Compound & Case & Theory & Remark & Initial-state contribution to the Ga 1s binding energy shift from the average over Ga atoms in the defect-free film [eV] & Change in the atom's initial-state Ga 1s binding energy on introducing the defect [eV] \\
\hline
Ga$_2$O$_3$ with an amorphous structure & Ga atom (bonded to 6 O; 3.27 Å from the defect) at an O vacancy holding two H (charge +2; as one H on metal and a hydroxyl; the missing O was bonded to 3 Ga; nearest metals Ga at 1.8 Å, Ga at 1.8 Å, Ga at 2.6 Å, Ga at 3.1 Å and Ga at 3.5 Å) & r²SCAN & not checked against measurements; a learned potential made the glass; without the cell's charged background, about 0.2 eV higher per unit of positive charge; with the core hole its sign may differ & -0.30 & 0.22 \\
amorphous In-Ga-Zn oxide (In:Ga:Zn = 2:2:1) & Ga atom (bonded to 4 O; 2.82 Å from the defect) at interstitial H (charge -1; as a hydroxyl; nearest metals Zn at 2.5 Å, Ga at 2.5 Å, In at 2.7 Å, Ga at 2.8 Å and Ga at 2.8 Å) & r²SCAN & not checked against measurements; a learned potential made the glass; metals trap two of the electrons, and in HSE06 such forms are almost never as stable as charge +1; without the cell's charged background, about 0.2 eV higher per unit of positive charge; with the core hole its sign may differ & 0.50 & 0.04 \\
amorphous 1:3:2 indium-gallium-zinc oxide & Ga atom (bonded to 4 O; 2.97 Å from the defect) at interstitial H (charge +1; as a hydroxyl; nearest metals Zn at 2.5 Å, In at 2.5 Å, Ga at 2.5 Å, Zn at 2.6 Å and In at 2.7 Å) & r²SCAN & not checked against measurements; a learned potential made the glass; without the cell's charged background, about 0.2 eV higher per unit of positive charge; with the core hole its sign may differ & 0.16 & 0.14 \\
a-InGaZnO$_4$ (low density, 5.24 g/cc) & Ga atom (bonded to 5 O; to 4 O without the defect; 3.39 Å from the defect) at an O vacancy holding two H (charge +2; as one H on metal and a hydroxyl; the missing O was bonded to 2 In and 2 Zn; nearest metals In at 2.0 Å, In at 2.2 Å, Zn at 2.2 Å, Zn at 2.3 Å and Ga at 3.4 Å) & r²SCAN & not checked against measurements; a learned potential made the glass; without the cell's charged background, about 0.2 eV higher per unit of positive charge; with the core hole its sign may differ & 0.43 & 0.26 \\
amorphous 3:1:2 indium-gallium-zinc oxide & Ga atom (bonded to 4 O; 3.10 Å from the defect) at interstitial H (charge -1; as H on metal; nearest metals In at 1.8 Å, In at 2.1 Å, Zn at 2.6 Å, Ga at 3.1 Å and In at 3.2 Å) & r²SCAN & not checked against measurements; a learned potential made the glass; usually not the lowest form at this charge; without the cell's charged background, about 0.2 eV higher per unit of positive charge; with the core hole its sign may differ & -0.13 & -0.15 \\
amorphous 1:4:1 indium-gallium-zinc oxide & Ga atom (bonded to 4 O; 3.36 Å from the defect) at interstitial H (charge -1; as H on metal; nearest metals Ga at 1.6 Å, Ga at 2.5 Å, In at 2.7 Å, Ga at 2.9 Å and Ga at 3.4 Å) & r²SCAN & not checked against measurements; a learned potential made the glass; usually not the lowest form at this charge; without the cell's charged background, about 0.2 eV higher per unit of positive charge; with the core hole its sign may differ & 0.06 & 0.06 \\
amorphous 2:1:1 indium-gallium-zinc oxide & Ga atom (bonded to 5 O; 3.97 Å from the defect) at an O vacancy (charge 0; the missing O was bonded to 3 In and 1 Zn; nearest metals In at 1.8 Å, In at 2.0 Å, Zn at 2.1 Å, In at 2.6 Å and Ga at 3.3 Å) & r²SCAN & not checked against measurements; a learned potential made the glass; with the core hole its sign may differ & 0.08 & 0.17 \\
amorphous 1:3:6 indium-gallium-zinc oxide & Ga atom (bonded to 4 O; 2.34 Å from the defect) at interstitial H (charge -1; as H on metal; nearest metals Zn at 1.6 Å, Zn at 1.7 Å, Ga at 2.3 Å, Zn at 2.8 Å and In at 3.1 Å) & r²SCAN & not checked against measurements; a learned potential made the glass; usually not the lowest form at this charge; without the cell's charged background, about 0.2 eV higher per unit of positive charge; with the core hole its sign may differ & -0.11 & -0.05 \\
amorphous 1:2:1 indium-gallium-zinc oxide & Ga atom (neighbours O at 1.85, 1.96 and 1.99 Å; H at 1.55 Å; nearest metal Zn at 3.15 Å; 1.55 Å from the defect) at an O vacancy holding one H (charge +1; as H on metal; the missing O was bonded to 3 Ga; nearest metals Ga at 1.7 Å, Ga at 2.7 Å, Zn at 3.2 Å, Ga at 3.3 Å and Zn at 3.5 Å) & r²SCAN & not checked against measurements; a learned potential made the glass; without the cell's charged background, about 0.2 eV higher per unit of positive charge; with the core hole its sign may differ & 0.26 & -0.05 \\
amorphous 2:1:2 indium-gallium-zinc oxide & Ga atom (bonded to 4 O; to 5 O without the defect; 3.04 Å from the defect) at interstitial H (charge -1; as H on metal; nearest metals Ga at 1.7 Å, In at 1.9 Å, In at 3.0 Å, Ga at 3.0 Å and In at 3.2 Å) & r²SCAN & not checked against measurements; a learned potential made the glass; usually not the lowest form at this charge; without the cell's charged background, about 0.2 eV higher per unit of positive charge; with the core hole its sign may differ & 0.27 & 0.30 \\
amorphous oxide of In and Ga in the atomic ratio 1:5 & Ga atom (bonded to 4 O; 2.92 Å from the defect) at an O vacancy holding one H (charge +1; as H on metal; the missing O was bonded to 3 Ga; nearest metals Ga at 2.0 Å, Ga at 2.2 Å, Ga at 2.7 Å, Ga at 3.0 Å and Ga at 3.3 Å) & r²SCAN & not checked against measurements; a learned potential made the glass; includes a lasting rearrangement of the glass; without the cell's charged background, about 0.2 eV higher per unit of positive charge; with the core hole its sign may differ & 0.28 & 0.35 \\
amorphous 3:1:1 indium-gallium-zinc oxide & Ga atom (bonded to 4 O; 3.31 Å from the defect) at an O vacancy holding one H (charge +1; as H on metal; the missing O was bonded to 1 In and 3 Zn; nearest metals In at 2.0 Å, Zn at 2.1 Å, Zn at 2.2 Å, Zn at 2.7 Å and Zn at 3.2 Å) & r²SCAN & not checked against measurements; a learned potential made the glass; without the cell's charged background, about 0.2 eV higher per unit of positive charge; with the core hole its sign may differ & 0.16 & 0.03 \\